Calculated properties

* WSi2(112) surface reaction SiH2I2* → SiHI2* + H* (tetragonal structure, Si-terminated slab, 14.5 at./nm² of preadsorbed Si), cell cross-section 1.24 nm^2: rev-vdW-DF2 (remark: the surface itself rearranges; the layer rearranges into a lower form than its reference; the search may have missed a lower arrangement of the layer) breaking Si-H bond distance at the TS 1.58 Å, absolute value of the transition-state imaginary frequency, frozen slab 107 cm^-1, net atomic Bader charges summed over the adsorbate in the transition state -0.23 e, ZPE correction to the forward barrier -0.05 eV
* cleavage of SiH3N(CH3)2* into SiH2N(CH3)2* + H* on a NiSi2(111) slab terminated by Si and pre-covered by 7.8 CO per nm², cell cross-section 1.15 nm^2: rev-vdW-DF2 (remark: the layer has a lower arrangement that the search missed; the layer is metastable) breaking Si-H bond distance at the TS 1.90 Å, absolute value of the transition-state imaginary frequency, frozen slab 587 cm^-1, net atomic Bader charges summed over the adsorbate in the transition state -0.06 e, ZPE correction to the forward barrier -0.03 eV
* H loss from cyclo[C(CH2CH3)(SiH)CHCHCHCH]* to the surface, giving cyclo[C(CH2CH3)(Si)CHCHCHCH]* + H*, on Co/Si-terminated CoSi2(110): rev-vdW-DF2 breaking Si-H bond distance at the TS 2.31 Å, absolute value of the transition-state imaginary frequency, frozen slab 328 cm^-1, net atomic Bader charges summed over the adsorbate in the transition state 0.24 e, ZPE correction to the forward barrier -0.05 eV